Compound & Space group & System & Theory & Remark & Electron effective mass m* [mₑ] \\
\hline
Pt3HfS8 & C2/m, monoclinic & two-dimensional structure, 1 layer & DFT (r2SCAN) & - & 0.32 \\
MnNiF6 & R-3 & - & DFT-PBEsol & doubtful & 1.51 \\
AlGaNSb & Cc, monoclinic & - & DFT (r2SCAN) & - & 0.10 \\
Mg2AlGa3S4Se4 & P1 & - & DFT (r2SCAN) & - & 0.26 \\
MnTl2SiSe4 & I-42m, tetragonal & - & DFT (r2SCAN) & not the ground state & 0.31 \\
GaF3 & R-3m, rhombohedral & - & DFT-PBEsol & - & 0.39 \\
HfLi2Br6 & P-31m, trigonal & - & r2SCAN+rVV10 & doubtful & 2.50 \\
Ca2Pb2Te3S & I4/mmm & - & DFT (r2SCAN) & - & 0.15 \\
ScOBr & Pmmn, orthorhombic & two-dimensional structure, 3 layers & HSEsol & - & 1.03 \\
GaAl2PSb2 & Cm & - & DFT (r2SCAN) & - & 0.24 \\
AgCuAu2S8 & P2, monoclinic & - & TASK & - & 0.34 \\
Zn2PbSrO2S2 & P3m1, trigonal & two-dimensional structure, 1 layer & TASK & - & 0.65 \\